GeVO₅P (No. 2) was studied in r2SCAN+U, where its minimum phosphorus–oxygen bond distance d_min equals 1.52 Å, its minimum germanium–oxygen bond distance d_min equals 1.87 Å and its minimum vanadium–oxygen bond distance d_min equals 1.96 Å.

Mg2Pd3Si (Cmmm) was studied in DFT (r2SCAN), where its minimum palladium–silicon bond distance d_min equals 2.54 Å and its minimum magnesium–palladium bond distance d_min equals 2.64 Å.